Calculated properties

| Crystal | System | Theory | Remark | Initial-state O 1s binding-energy shift (relative to its element's mean in the defect-free film) [eV] | Initial-state O 1s binding-energy shift (relative to the same atom without the defect) [eV] |
|---|---|---|---|---|---|
| a-InGaZnO (In:Ga:Zn = 3:1:2) | O atom (bonded to 1 In, 1 Ga and 2 Zn; to 1 In, 1 Ga and 1 Zn without the defect; 3.52 Å from the defect) at interstitial H (charge +1; as a hydroxyl; nearest metals Zn at 2.4 Å, In at 2.7 Å, In at 2.7 Å, In at 2.7 Å and Ga at 3.4 Å) | r2SCAN | not checked against measurements; a learned potential made the glass; without the cell's charged background, about 0.2 eV higher per unit of positive charge; with the core hole its sign may differ | -0.17 | 0.00 |
| InGaZnO4 (amorphous, quench rate = 270 K/ps) | O atom (bonded to 1 Ga and 2 Zn; 3.66 Å from the defect) at interstitial H (charge +1; as a hydroxyl; nearest metals Zn at 2.6 Å, In at 2.6 Å, In at 2.7 Å, Ga at 3.4 Å and Ga at 3.4 Å) | r2SCAN | not checked against measurements; a learned potential made the glass; without the cell's charged background, about 0.2 eV higher per unit of positive charge; with the core hole its sign may differ | 0.08 | 0.33 |
| a-InGaZnO (In:Ga:Zn = 4:1:1) | O atom (bonded to 2 In and 2 Zn; to 2 In, 1 Ga and 1 Zn without the defect; 3.80 Å from the defect) at an O vacancy holding one H (charge +1; as H on metal; the missing O was bonded to 2 In, 1 Ga and 1 Zn; nearest metals In at 2.1 Å, Ga at 2.1 Å, In at 2.2 Å, Zn at 2.4 Å and Zn at 3.4 Å) | r2SCAN | not checked against measurements; a learned potential made the glass; without the cell's charged background, about 0.2 eV higher per unit of positive charge; with the core hole its sign may differ | -0.12 | -0.06 |
| a-InGaZnO (In:Ga:Zn = 2:3:1) | O atom (bonded to 2 In and 1 Ga; 1.64 Å from the defect) at interstitial H (charge -1; as a hydroxyl; nearest metals Zn at 2.5 Å, Ga at 2.6 Å, In at 2.8 Å, In at 2.9 Å and In at 3.0 Å) | r2SCAN | not checked against measurements; a learned potential made the glass; metals trap two of the electrons, and in HSE06 such forms are almost never as stable as charge +1; includes a lasting rearrangement of the glass; without the cell's charged background, about 0.2 eV higher per unit of positive charge; with the core hole its sign may differ | -0.17 | 0.32 |
| amorphous In-Ga mixed oxide with a molar In-to-Ga ratio of 3:1 | O atom (bonded to 2 In and 1 Ga; 2.79 Å from the defect) at an O vacancy holding two H (charge 0; as two H on metals; the missing O was bonded to 1 In and 2 Ga; nearest metals Ga at 1.8 Å, In at 2.2 Å, Ga at 2.5 Å, Ga at 2.9 Å and Ga at 3.5 Å) | r2SCAN | not checked against measurements; a learned potential made the glass; with the core hole its sign may differ | -0.94 | -0.03 |
| a-InGaZnO (In:Ga:Zn = 1:3:2) | O atom (bonded to 1 In and 2 Ga; 3.82 Å from the defect) at interstitial H (charge +1; as a hydroxyl; nearest metals Ga at 2.4 Å, Ga at 2.5 Å, Ga at 2.5 Å, Ga at 2.7 Å and In at 3.2 Å) | r2SCAN | not checked against measurements; a learned potential made the glass; without the cell's charged background, about 0.2 eV higher per unit of positive charge; with the core hole its sign may differ | 0.13 | 0.16 |
| a-InGaZnO (In:Ga:Zn = 5:1:6) | O atom (bonded to 1 In, 1 Ga and 1 Zn; 3.62 Å from the defect) at interstitial H (charge -1; as a hydroxyl; nearest metals Zn at 2.3 Å, In at 2.6 Å, In at 2.8 Å, Zn at 2.9 Å and In at 2.9 Å) | r2SCAN | not checked against measurements; a learned potential made the glass; it may ionize in a larger cell; metals trap two of the electrons, and in HSE06 such forms are almost never as stable as charge +1; without the cell's charged background, about 0.2 eV higher per unit of positive charge; with the core hole its sign may differ | 0.05 | 0.13 |
| a-InGaZnO (In:Ga:Zn = 2:2:1) | O atom (bonded to 2 In, 1 Ga and 1 Zn; 3.39 Å from the defect) at interstitial H (charge -1; as H on metal; nearest metals Zn at 1.6 Å, In at 2.1 Å, Ga at 2.7 Å, In at 2.8 Å and In at 3.3 Å) | r2SCAN | not checked against measurements; a learned potential made the glass; usually not the lowest form at this charge; includes a lasting rearrangement of the glass; without the cell's charged background, about 0.2 eV higher per unit of positive charge; with the core hole its sign may differ | -0.21 | -0.15 |
| amorphous In-Zn mixed oxide with a molar In-to-Zn ratio of 1:5 | O atom (bonded to 4 Zn; to 5 Zn without the defect; 2.62 Å from the defect) at an O vacancy holding one H (charge +1; as H on metal; the missing O was bonded to 4 Zn; nearest metals Zn at 2.0 Å, Zn at 2.1 Å, Zn at 2.2 Å, Zn at 2.6 Å and Zn at 3.6 Å) | r2SCAN | not checked against measurements; a learned potential made the glass; includes a lasting rearrangement of the glass; without the cell's charged background, about 0.2 eV higher per unit of positive charge; with the core hole its sign may differ | 0.16 | -0.04 |
| non-crystalline Ga2O3 | O atom (bonded to 3 Ga; 2.39 Å from the defect) at interstitial H (charge -1; as H on metal; nearest metals Ga at 1.5 Å, Ga at 2.9 Å, Ga at 2.9 Å, Ga at 3.0 Å and Ga at 3.3 Å) | r2SCAN | not checked against measurements; a learned potential made the glass; usually not the lowest form at this charge; without the cell's charged background, about 0.2 eV higher per unit of positive charge; with the core hole its sign may differ | -0.25 | -0.12 |
| a-InGaZnO (In:Ga:Zn = 5:1:3) | O atom (bonded to 3 In and 1 Zn; 3.73 Å from the defect) at interstitial H (charge -1; as H on metal; nearest metals Zn at 1.7 Å, In at 1.7 Å, Zn at 2.5 Å, In at 3.1 Å and In at 3.3 Å) | r2SCAN | not checked against measurements; a learned potential made the glass; usually not the lowest form at this charge; without the cell's charged background, about 0.2 eV higher per unit of positive charge; with the core hole its sign may differ | -0.36 | 0.01 |
| amorphous In2O3 | O atom (bonded to 4 In; to 3 In without the defect; 3.33 Å from the defect) at an O vacancy (charge 0; the missing O was bonded to 3 In; nearest metals In at 1.8 Å, In at 1.8 Å, In at 2.5 Å, In at 3.4 Å and In at 3.7 Å) | r2SCAN | not checked against measurements; a learned potential made the glass; with the core hole its sign may differ | -0.15 | 0.00 |
| a-InGaZnO (In:Ga:Zn = 1:3:6) | O atom (bonded to 2 Ga and 1 Zn; 3.07 Å from the defect) at an O vacancy (charge +2; the missing O was bonded to 1 Ga and 3 Zn; nearest metals Zn at 2.2 Å, Ga at 2.5 Å, Zn at 2.6 Å, Zn at 2.7 Å and Zn at 3.4 Å) | r2SCAN | not checked against measurements; a learned potential made the glass; without the cell's charged background, about 0.2 eV higher per unit of positive charge; with the core hole its sign may differ | 0.07 | 0.06 |
| a-InGaZnO (In:Ga:Zn = 1:2:1) | O atom (bonded to 1 In and 2 Ga; to 1 In and 3 Ga without the defect; 1.55 Å from the defect) at interstitial H (charge -1; as a hydroxyl; nearest metals Ga at 2.4 Å, In at 2.5 Å, Ga at 2.8 Å, Ga at 2.9 Å and In at 3.0 Å) | r2SCAN | not checked against measurements; a learned potential made the glass; it may ionize in a larger cell; metals trap two of the electrons, and in HSE06 such forms are almost never as stable as charge +1; includes a lasting rearrangement of the glass; without the cell's charged background, about 0.2 eV higher per unit of positive charge; with the core hole its sign may differ | 0.03 | 0.08 |
| a-InGaZnO (In:Ga:Zn = 1:1:4) | O atom (bonded to 1 In and 3 Zn; 3.35 Å from the defect) at an O vacancy holding one H (charge -1; as H on metal; the missing O was bonded to 1 Ga and 3 Zn; nearest metals Ga at 1.7 Å, Zn at 2.0 Å, Zn at 2.5 Å, Zn at 2.6 Å and Zn at 3.3 Å) | r2SCAN | not checked against measurements; a learned potential made the glass; it may ionize in a larger cell; metals trap two of the electrons, and in HSE06 such forms are almost never as stable as charge +1; includes a lasting rearrangement of the glass; without the cell's charged background, about 0.2 eV higher per unit of positive charge; with the core hole its sign may differ | -0.78 | -0.46 |
| a-InGaZnO (In:Ga:Zn = 10:1:1) | O atom (bonded to 2 In and 2 Ga; to 1 In and 2 Ga without the defect; 3.89 Å from the defect) at interstitial H (charge -1; as a hydroxyl; nearest metals In at 2.6 Å, Ga at 2.6 Å, Ga at 2.8 Å, In at 2.8 Å and In at 3.1 Å) | r2SCAN | not checked against measurements; a learned potential made the glass; it may ionize in a larger cell; metals trap two of the electrons, and in HSE06 such forms are almost never as stable as charge +1; includes a lasting rearrangement of the glass; without the cell's charged background, about 0.2 eV higher per unit of positive charge; with the core hole its sign may differ | 0.25 | 0.25 |
| amorphous Ga-Zn mixed oxide with a molar Ga-to-Zn ratio of 2:1 | O atom (bonded to 2 Ga and 1 Zn; 3.92 Å from the defect) at interstitial H (charge +1; as a hydroxyl; nearest metals Zn at 2.2 Å, Zn at 2.4 Å, Zn at 2.5 Å, Ga at 2.7 Å and Zn at 2.9 Å) | r2SCAN | not checked against measurements; a learned potential made the glass; without the cell's charged background, about 0.2 eV higher per unit of positive charge; with the core hole its sign may differ | -0.21 | 0.34 |
| amorphous In-Zn mixed oxide with a molar In-to-Zn ratio of 1:1 | O atom (bonded to 1 In and 3 Zn; 3.60 Å from the defect) at interstitial H (charge -1; as a hydroxyl; nearest metals Zn at 2.2 Å, Zn at 2.4 Å, In at 2.6 Å, In at 2.6 Å and In at 2.7 Å) | r2SCAN | not checked against measurements; a learned potential made the glass; metals trap two of the electrons, and in HSE06 such forms are almost never as stable as charge +1; includes a lasting rearrangement of the glass; without the cell's charged background, about 0.2 eV higher per unit of positive charge; with the core hole its sign may differ | -0.33 | 0.06 |
| amorphous In-Zn mixed oxide with a molar In-to-Zn ratio of 1:2 | O atom (bonded to 1 In and 3 Zn; 2.75 Å from the defect) at an O vacancy holding two H (charge 0; as two H on metals; the missing O was bonded to 2 In and 2 Zn; nearest metals Zn at 1.9 Å, In at 2.1 Å, In at 2.2 Å, Zn at 3.0 Å and Zn at 3.3 Å) | r2SCAN | not checked against measurements; a learned potential made the glass; with the core hole its sign may differ | 0.28 | 0.20 |
| amorphous In-Zn mixed oxide with a molar In-to-Zn ratio of 1:3 | O atom (bonded to 2 In and 2 Zn; 3.18 Å from the defect) at an O vacancy (charge 0; the missing O was bonded to 1 In and 3 Zn; nearest metals Zn at 1.7 Å, Zn at 1.8 Å, In at 2.0 Å, Zn at 2.4 Å and In at 3.3 Å) | r2SCAN | not checked against measurements; a learned potential made the glass; with the core hole its sign may differ | -0.07 | 0.05 |
| a-InGaZnO (In:Ga:Zn = 4:2:3) | O atom (bonded to 1 In and 2 Zn; 2.61 Å from the defect) at interstitial H (charge -1; as H on metal; nearest metals Zn at 1.7 Å, In at 2.0 Å, Zn at 2.4 Å, Ga at 3.2 Å and In at 3.2 Å) | r2SCAN | not checked against measurements; a learned potential made the glass; usually not the lowest form at this charge; without the cell's charged background, about 0.2 eV higher per unit of positive charge; with the core hole its sign may differ | -0.77 | -0.43 |
| a-InGaZnO (In:Ga:Zn = 3:2:1) | O atom (bonded to 2 In, 1 Ga and 1 Zn; 3.90 Å from the defect) at an O vacancy (charge +2; the missing O was bonded to 3 In and 1 Ga; nearest metals In at 2.1 Å, In at 2.5 Å, In at 2.5 Å, Ga at 2.8 Å and Ga at 3.7 Å) | r2SCAN | not checked against measurements; a learned potential made the glass; without the cell's charged background, about 0.2 eV higher per unit of positive charge; with the core hole its sign may differ | 0.19 | -0.19 |
| a-InGaZnO (In:Ga:Zn = 1:1:2) | O atom (of a hydroxyl; neighbours Zn at 1.92 Å (which has 4 O), Zn at 2.01 Å (4 O), In at 2.45 Å (6 O); H at 0.988 Å; 0.99 Å from the defect) at interstitial H (charge +1; as a hydroxyl; nearest metals Zn at 2.3 Å, Zn at 2.5 Å, Ga at 2.5 Å, In at 2.9 Å and Ga at 3.0 Å) | r2SCAN | not checked against measurements; a learned potential made the glass; without the cell's charged background, about 0.2 eV higher per unit of positive charge; with the core hole its sign may differ | 0.48 | 0.83 |
| amorphous Ga-Zn mixed oxide with a molar Ga-to-Zn ratio of 5:1 | O atom (bonded to 2 Ga and 1 Zn; 3.17 Å from the defect) at interstitial H (charge +1; as a hydroxyl; nearest metals Ga at 2.3 Å, Ga at 2.4 Å, Zn at 2.4 Å, Ga at 2.7 Å and Ga at 2.8 Å) | r2SCAN | not checked against measurements; a learned potential made the glass; without the cell's charged background, about 0.2 eV higher per unit of positive charge; with the core hole its sign may differ | 0.20 | 0.29 |
| amorphous Ga-Zn mixed oxide with a molar Ga-to-Zn ratio of 1:1 | O atom (bonded to 2 Ga and 2 Zn; 2.79 Å from the defect) at an O vacancy holding one H (charge -1; as H on metal; the missing O was bonded to 3 Ga; nearest metals Ga at 1.8 Å, Ga at 1.9 Å, Ga at 2.3 Å, Zn at 3.1 Å and Zn at 3.2 Å) | r2SCAN | not checked against measurements; a learned potential made the glass; metals trap two of the electrons, and in HSE06 such forms are almost never as stable as charge +1; without the cell's charged background, about 0.2 eV higher per unit of positive charge; with the core hole its sign may differ | 0.44 | -0.27 |
| amorphous In-Ga mixed oxide with a molar In-to-Ga ratio of 1:5 | O atom (bonded to 1 In and 3 Ga; 3.48 Å from the defect) at interstitial H (charge -1; as a hydroxyl; nearest metals Ga at 2.5 Å, In at 2.6 Å, Ga at 2.7 Å, Ga at 3.0 Å and Ga at 3.1 Å) | r2SCAN | not checked against measurements; a learned potential made the glass; metals trap two of the electrons, and in HSE06 such forms are almost never as stable as charge +1; without the cell's charged background, about 0.2 eV higher per unit of positive charge; with the core hole its sign may differ | 0.08 | 0.06 |
| amorphous In-Zn mixed oxide with a molar In-to-Zn ratio of 5:1 | O atom (bonded to 2 In and 2 Zn; 3.28 Å from the defect) at an O vacancy holding two H (charge +2; as one H on metal and a hydroxyl; the missing O was bonded to 4 In and 1 Zn; nearest metals Zn at 2.0 Å, In at 2.3 Å, In at 2.6 Å, In at 2.7 Å and In at 2.8 Å) | r2SCAN | not checked against measurements; a learned potential made the glass; without the cell's charged background, about 0.2 eV higher per unit of positive charge; with the core hole its sign may differ | 0.14 | 0.21 |